F⁺ fragment ion production via e⁻ + RuOF → RuO + F⁺ + 2e⁻ in the gas phase by CCSD(T)//ωB97X-D3(BJ) (remark: not checked against measurements; some of this molecule's thresholds have a large triples correction; a ground state's spin is unsure) => minimum energy thermochemically required for the reaction at 0 K 22.16 eV
initially bare Ni(111), after adsorbing 1.6 Cl per nm², 0.62 nm² cell by RPBE//r²SCAN+rVV10 (remark: r2SCAN+rVV10 missed its lab check on level shifts) => electron work function 4.90 eV, Δφ vs. the unmodified surface -0.02 eV
clean TiC(100) surface, recoil ejection of C from the surface, single trajectory, topmost C bonded to 5 Ti atoms of the slab and given 9.722 eV of kinetic energy along the outward normal, 0.75 nm² supercell, T = 0 K by r²SCAN molecular dynamics => force on carbon directed back towards the surface at 49.72 fs 0.63 eV/Å, force on carbon directed back towards the surface at 64.64 fs 0.29 eV/Å
Si(111) with a full monolayer of atomic H in atop positions, ordered monolayer of the alkyne C20H38 (Si-H* + R-C≡CH → Si-CH=CHR*, R = octadecyl), coverage 5.21 molecules nm⁻², 2 per surface cell by r²SCAN+rVV10 on rev-vdW-DF2 geometries (remark: not checked against measurements) => energy change per molecule on reaction of the gas with the uncoated surface (negative if energy is released) -2.95 eV
amorphous InGaZnO4 generated with a cooling rate of 3 K/ps, O atom (bonded to 1 In and 2 Zn; 3.76 Å from the defect) at an O vacancy (charge +2; the missing O was bonded to 1 In, 1 Ga and 2 Zn; nearest metals Zn at 2.1 Å, Zn at 2.3 Å, In at 2.5 Å, Zn at 3.0 Å and Ga at 3.1 Å) by r2SCAN meta-GGA (remark: such values missed their lab check; a learned potential made the glass; includes a lasting rearrangement of the glass) => C_Q(¹⁷O) 3.08 MHz, asymmetry parameter η of the electric field gradient tensor 0.22
zinc blende GeSi, Ir incorporated on the Si sublattice (Ir_Si) by HSE06 hybrid DFT => highest stable charge q 1 e, minimum stable charge q_min -1 e
transition state of the gas-phase reaction Hf(MeCp)2(CH3)2 + HOSiH2OSiH2OH → Hf(OSiH2OSiH2OH)(MeCp)(CH3)2 + MeCpH, singlet path, step 2 of 2; path: direct proton transfer from the second OH; second reactant: a molecular model of a pair of neighbouring silanols; surface modeled: silica; MeCpH: 1-methylcyclopentadiene by ωB97X-D3(BJ) => r(Hf–C) of the scissile bond 4.30 Å, MBO of the Hf–C bond that breaks in the reaction 0.00, H-O distance (shorter bond that the reaction breaks) 1.26 Å, H-O Mayer bond order (shorter bond that the reaction breaks) 0.38, H-O distance (longer bond that the reaction breaks) 2.70 Å, H-O Mayer bond order (longer bond that the reaction breaks) 0.00
cyclo[CH2CH2CH2CH2CH2CH2CHCH]* on Pt(111) by detailed balance with unit sticking on rev-vdW-DF2 (remark: this method missed its lab check on binding energies) => log10(k_des/s⁻¹) at 200 °C -0.3, log10(k_des/s⁻¹) at 300 °C 2.9, log10(k_des/s⁻¹) at 400 °C 5.1